Q: What does DFT-PBE give for MnFe6Co (space group P4/mmm) (-1.5% biaxial strain in the (001) plane)?
A: The unit cell dimension a is 5.588 Å, the unit-cell parameter c is 2.876 Å, the density ρ is 8.302 g cm⁻³, the avg. NN distance rNN is 2.439 Å, the minimum first-shell distance around Co is 2.452 Å and the longest Co–neighbour distance in the first coordination sphere is 2.452 Å.